First-principles data

GW (G0W0@r2SCAN) gives AlGaAs2 [P3m1] a theoretical bandgap energy of 2.01 eV.

r2SCAN gives Pb3TlPt3Cs [R-3m] a current spin polarisation (positive for majority spin) of 0.0 %, a ħω_p (minimum over directions) of 1.08 eV, an ωp (maximum over directions) of 3.24 eV, a bulk resistivity times mean free path, ρ0λ of 28.4 10⁻¹⁶ Ω m², a (ρλ)_min (best transport axis) of 20.4 10⁻¹⁶ Ω m² and a resistivity × electron MFP, worst axis of 129.1 10⁻¹⁶ Ω m².

PBEsol gives SrBi [P63/mmc] (compare: mixture) a V0 (PBEsol) of 38.38 Å3/atom and an E_f (PBEsol) of -0.858 eV per atom.

r2SCAN predicts that Li2PdPtH2 [Cmmm] has a D_calc of 8.92 g/cm³, an energy relative to competing phases of 14 meV atom⁻¹, an E_coh of 3.40 eV per atom and a total density of states (TDOS) at EF of 0.21 per eV per atom.

an independent-particle absorption spectrum (r2SCAN+rVV10, shifted to HSE06's gap) gives GaTeCl [Pnnm] an optical birefringence at 589 nm of 0.381, a RI at 589 nm of 2.60 and a theoretical optical absorption edge minus bandgap of 0.15 eV.

r2SCAN predicts that Os2Zr [P6_3/mmc] has a formation energy from the elements of -0.43 eV per atom.

r2SCAN+rVV10 predicts that CdRb6Br8F32 [P422] has a D_calc of 3.62 g/cm³, an energy relative to competing phases of 23 meV atom⁻¹ and an E_coh of 2.66 eV per atom.

HSE06 predicts that ZnFeRbAs2 [I-4m2] has a theoretical bandgap energy of 0.90 eV.

isotropic Eliashberg theory in PBEsol predicts that Na2B3C3 [P-62m] has a superconducting critical temperature Tc from the isotropic Eliashberg equations of 33.7 K.

r2SCAN+rVV10 predicts that CaN [C2/m] has a D_calc of 2.59 g/cm³, an energy relative to competing phases of -20 meV atom⁻¹ and an E_coh of 4.41 eV per atom.

r2SCAN+rVV10 predicts that Ta2Zn2Mg2O9 [P-3c1] has an atomic volume of 10.8 Å3/atom.

r2SCAN+rVV10 predicts that ZrTe2Se [P2_1/m] has an atomic volume of 28.0 Å3/atom.

r2SCAN+rVV10 predicts that Li2ThP2 [P-3m1] has an atomic volume of 20.6 Å3/atom.

r2SCAN+rVV10 predicts that Al5AsO9 [P-3] has an atomic volume of 9.8 Å3/atom.

r2SCAN predicts that Sr3RbSbO6 [R-3c] has a static dielectric constant ε0 of 16.8.

r2SCAN+rVV10 gives palladium(II) selenate (PdSeO4) [C2/c] an atomic volume of 14.1 Å3/atom.

phonons alone in PBEsol, at 300 K gives NaGe [Cmcm] an electron MFP at room temperature of 12.1 nm.

r2SCAN gives Ga4Au [Im-3m] a theoretical bandgap energy of 0.00 eV.

r2SCAN, for one domain at 0 K gives thiogallate-type cadmium aluminum selenide a magnitude of d33 along [001] of 0.0 pC/N.

HSE06 predicts that ZnCaTl2F6 [Fm-3m] has an atomic volume of 16.1 Å3/atom.

HSE06 gives AlCaSiH [P3m1] an atomic volume of 17.4 Å3/atom.

HSE06, of the electrons alone, at long wavelengths predicts that KCl2F [R3m] has a n_max − n_min of 0.357 and a refractive index of 1.472.

r2SCAN gives Al16Co7Li6 [Fm-3m] a bandwidth of hyperbolic dispersion of 0.00 eV, a C* (CIE L*C*h) of 10, a lightness L* of 67, a color coordinate a* of 4, a b* color value (+ yellow, − blue) of -10 and a minimum plasma energy over polarizations of 2.92 eV.

linear response in r2SCAN predicts that CuLaSb2 [P4/nmm] has an e-ph coupling parameter λ from the r²SCAN meta-GGA of 0.58.